Crystal	Space group	Functional	Remark	Result	experiment
NaBaCrH6	F-43m	r²SCAN	-	largest atomic magnetic moment 2.08 μ_B; volume magnetization μ0M 0.00 T; energy change from FM to the most stable non-FM ordering -1 meV per magnetic atom	-
CoO₂	R3̄m	r2SCAN+rVV10	-	largest atomic magnetic moment 0.86 μ_B; volume magnetization μ0M 0.00 T; energy change from FM to the most stable non-FM ordering -33 meV per magnetic atom	-
CaMgCo₂H₆	P4/mmm	r²SCAN	-	largest atomic magnetic moment 1.27 μ_B; volume magnetization μ0M 0.00 T; energy change from FM to the most stable non-FM ordering -341 meV per magnetic atom	-
LiVH4	P4/mmm	r²SCAN	-	largest atomic magnetic moment 1.22 μ_B; volume magnetization μ0M 0.00 T; absolute value of the spin polarization at EF 0.0 %; energy change from FM to the most stable non-FM ordering -181 meV per magnetic atom	-
MnRhTe	F4̄3m	PBE	-	largest atomic magnetic moment 3.79 μ_B; volume magnetization μ0M 0.80 T; absolute value of the spin polarization at EF 86 %; energy change from FM to the most stable non-FM ordering 97 meV per magnetic atom	-
Co₄MnSe₄	R3m	r²SCAN	-	largest atomic magnetic moment 4.04 μ_B; volume magnetization μ0M 0.32 T; absolute value of the spin polarization at EF 100 %	-
AgFeTiS₄	Imma	r²SCAN	-	largest atomic magnetic moment 3.68 μ_B; volume magnetization μ0M 0.00 T; energy change from FM to the most stable non-FM ordering -104 meV per magnetic atom	-
Li₅Ni₃O₈	Cm	r²SCAN	-	largest atomic magnetic moment 1.35 μ_B; volume magnetization μ0M 0.00 T; energy change from FM to the most stable non-FM ordering -77 meV per magnetic atom	-
V₆GaSn	Pm3̄	PBE	-	largest atomic magnetic moment 0.23 μ_B; volume magnetization μ0M 0.19 T; absolute value of the spin polarization at EF 34 %; energy change from FM to the most stable non-FM ordering 5 meV per magnetic atom	-
Mg₃NiO₄	Pm3̄m	r²SCAN	-	largest atomic magnetic moment 1.55 μ_B; volume magnetization μ0M 0.00 T; energy change from FM to the most stable non-FM ordering -211 meV per magnetic atom	-
CrF₂	P2₁/c	r2SCAN+rVV10	-	largest atomic magnetic moment 3.09 μ_B; volume magnetization μ0M 1.22 T; energy change from FM to the most stable non-FM ordering 1.1 meV per magnetic atom	ordered moment 3.96 μB (for Cr, 4.2 K)
Fe₁₁Rh₂Pt₃	Pm3̄m	r²SCAN	-	largest atomic magnetic moment 3.23 μ_B; volume magnetization μ0M 2.07 T; absolute value of the spin polarization at EF 60 %; energy change from FM to the most stable non-FM ordering 110 meV per magnetic atom	-
K4CrS3	Cc	r²SCAN	-	largest atomic magnetic moment 3.17 μ_B; volume magnetization μ0M 0.00 T; energy change from FM to the most stable non-FM ordering -3 meV per magnetic atom	-
V3Fe3BeB2	P-62m	PBE	-	largest atomic magnetic moment 0.68 μ_B; volume magnetization μ0M 0.04 T; absolute value of the spin polarization at EF 19 %; energy change from FM to the most stable non-FM ordering -10 meV per magnetic atom	-
Fe₃UO₆	R3̄	r2SCAN+rVV10	the magnetic order is undecided	largest atomic magnetic moment 3.74 μ_B; volume magnetization μ0M 1.16 T; energy change from FM to the most stable non-FM ordering 3 meV per magnetic atom	-
Li₈V₉O₁₂(AsO₄)₇	Pm	r2SCAN+U	the magnetic order is undecided	largest atomic magnetic moment 0.72 μ_B; volume magnetization μ0M 0.03 T; energy change from FM to the most stable non-FM ordering -2 meV per magnetic atom	-
CaMnRh₂O₆	P6₃/mcm	r2SCAN+U	-	largest atomic magnetic moment 2.72 μ_B; volume magnetization μ0M 0.00 T; energy change from FM to the most stable non-FM ordering -1 meV per magnetic atom	-
Na₃Cr₄O₈	R3m	PBE	-	largest atomic magnetic moment 2.26 μ_B; volume magnetization μ0M 0.00 T; energy change from FM to the most stable non-FM ordering -2 meV per magnetic atom	-
EuAuSi	I4₁md	r²SCAN	-	largest atomic magnetic moment 6.77 μ_B; volume magnetization μ0M 0.00 T; absolute value of the spin polarization at EF 0.0 %; energy change from FM to the most stable non-FM ordering -1.8 meV per magnetic atom	-
BaFeNS	Cmcm	r2SCAN+rVV10	-	largest atomic magnetic moment 2.95 μ_B; volume magnetization μ0M 0.00 T; energy change from FM to the most stable non-FM ordering -752 meV per magnetic atom	-
SrN	C2/m	PBEsol	-	largest atomic magnetic moment 0.11 μ_B; volume magnetization μ0M 0.06 T; absolute value of the spin polarization at EF 8 %; energy change from FM to the most stable non-FM ordering 6 meV per magnetic atom	-
Hg2FeWO6	P-1	r2SCAN+U	-	largest atomic magnetic moment 3.92 μ_B; volume magnetization μ0M 0.00 T; energy change from FM to the most stable non-FM ordering -20 meV per magnetic atom	-
Zn₃MnS₄	P3m1	r²SCAN	-	largest atomic magnetic moment 4.10 μ_B; volume magnetization μ0M 0.00 T; energy change from FM to the most stable non-FM ordering -132 meV per magnetic atom	-
CuMn2AlSe4	P-4m2	PBE	-	largest atomic magnetic moment 3.51 μ_B; volume magnetization μ0M 0.00 T	-